{"formula": "SnGeSe4", "sg": "P2221", "case": "4 + 4 superlattice", "xc": "MVS", "median energy of optical excitations [eV]": 5.709}
{"formula": "TiGeO₄", "sg": "Cmmm, No. 65", "case": "1 + 1 superlattice", "xc": "HSE06", "median energy of optical excitations [eV]": 9.109}
{"formula": "Al₂SeSBr₂", "sg": "Pm, No. 6", "xc": "TPSS", "median energy of optical excitations [eV]": 7.346}
{"formula": "SbNbO₄", "sg": "Cmc2₁, No. 36", "xc": "MS0", "median energy of optical excitations [eV]": 6.251}
{"formula": "tetragonal scheelite BiVO₄", "xc": "MS0", "median energy of optical excitations [eV]": 5.776}
{"formula": "Cu₂AlGaS₄", "sg": "P222₁, No. 17", "case": "2 + 2 superlattice", "xc": "r2SCAN", "median energy of optical excitations [eV]": 6.196}
{"formula": "SrGeO3", "sg": "Pm-3m", "xc": "PBEsol", "median energy of optical excitations [eV]": 8.775}
{"formula": "CuAgSc₂S₄", "sg": "P222₁, No. 17", "case": "2 + 2 superlattice", "xc": "r2SCAN", "median energy of optical excitations [eV]": 4.509}
{"formula": "AlGaSSe₂", "sg": "Imm2, No. 44", "case": "1 + 1 superlattice", "xc": "r2SCAN+rVV10", "median energy of optical excitations [eV]": 6.334}
{"formula": "TlAgS", "sg": "P4/nmm, No. 129", "xc": "M06-2X", "median energy of optical excitations [eV]": 7.104}
{"formula": "CdO", "sg": "Fm-3m", "xc": "r2SCAN+D4", "median energy of optical excitations [eV]": 5.802}
{"formula": "ordered Sc₀.₅In₀.₅N", "sg": "P4̄2₁m, No. 113", "case": "2 + 2 superlattice", "xc": "B1WC", "median energy of optical excitations [eV]": 6.816}
{"formula": "GeSeS", "sg": "Pmmn, No. 59", "case": "4 + 4 superlattice", "xc": "evGW0@r2SCAN", "median energy of optical excitations [eV]": 6.867}
{"formula": "LaAgO₃", "sg": "Ama2, No. 40", "xc": "TASK", "median energy of optical excitations [eV]": 4.097}
{"formula": "Zr2HfGeO8", "sg": "P-1", "case": "2 + 2 superlattice", "xc": "DD-RSH-CAM", "median energy of optical excitations [eV]": 11.68}
{"formula": "lithium niobate-type ZnGeO₃", "xc": "HSE06", "median energy of optical excitations [eV]": 11.84}